{"formula": "single Re atom on suspended single-layer 1T-HfS₂ with one V_S in the top face", "case": "relaxed adsorption geometry, approach from above, periodic sheet of 47 atoms", "xc": "r2SCAN+rVV10", "highest filled level relative to the vacuum (on the atom's side) [eV]": -5.65, "lowest empty level relative to the vacuum (on the atom's side) [eV]": -4.96}
{"formula": "one Cd atom on free-standing monolayer 1T-PtSe2 with one Pt vacancy", "case": "where it lands from above, in a periodic sheet of 47 atoms", "xc": "r2SCAN+rVV10", "highest filled level relative to the vacuum (on the atom's side) [eV]": -5.17, "lowest empty level relative to the vacuum (on the atom's side) [eV]": -4.42}
{"formula": "individual Cd atom on a free-standing 1H-MoTe₂ monolayer in which O occupies one Te site of the upper Te plane", "case": "relaxed adsorption geometry, approach from above, periodic sheet of 63 atoms", "xc": "HSE06+rVV10 on r2SCAN+rVV10 geometries", "highest filled level relative to the vacuum (on the atom's side) [eV]": -5.36, "lowest empty level relative to the vacuum (on the atom's side) [eV]": -3.92}
{"formula": "one Cd atom on free-standing monolayer 1H-WSe2 with a vacancy of one W and three of its Se neighbours (cut from the upper face)", "case": "where it lands from above, in a periodic sheet of 77 atoms", "xc": "r2SCAN+rVV10", "highest filled level relative to the vacuum (on the atom's side) [eV]": -5.16, "lowest empty level relative to the vacuum (on the atom's side) [eV]": -4.53}
{"formula": "one Sc atom on free-standing monolayer 1H-MoSe2 with a vacancy of one Mo and three of its Se neighbours (cut from the upper face)", "case": "where it lands from above, in a periodic sheet of 77 atoms", "xc": "HSE06+rVV10 on r2SCAN+rVV10 geometries", "highest filled level relative to the vacuum (on the atom's side) [eV]": -5.60, "lowest empty level relative to the vacuum (on the atom's side) [eV]": -4.82}
{"formula": "one Ti atom on free-standing monolayer 1H-MoS₂ with one S vacancy in the top face, under 4% biaxial tensile strain", "case": "relaxed adsorption geometry, approach from above, periodic sheet of 80 atoms", "xc": "HSE06+rVV10 on r2SCAN+rVV10 geometries", "highest filled level relative to the vacuum (on the atom's side) [eV]": -5.90, "lowest empty level relative to the vacuum (on the atom's side) [eV]": -4.66}
{"formula": "one strontium atom on an unsupported hexagonal BN monolayer with a 21.8° tilt boundary of five- and seven-membered rings, with N-N bonds", "case": "relaxed adsorption geometry, approach from above, periodic sheet of 96 atoms", "xc": "r2SCAN+rVV10", "remark": "the cell has a second, opposite boundary", "highest filled level relative to the vacuum (on the atom's side) [eV]": -4.02, "lowest empty level relative to the vacuum (on the atom's side) [eV]": -1.69}
{"formula": "GaS monolayer, free-standing, with one top-side S point vacancy and one V atom", "case": "relaxed adsorption geometry, approach from above, periodic sheet of 63 atoms", "xc": "HSE06+rVV10 on r2SCAN+rVV10 geometries", "highest filled level relative to the vacuum (on the atom's side) [eV]": -5.35, "lowest empty level relative to the vacuum (on the atom's side) [eV]": -3.79}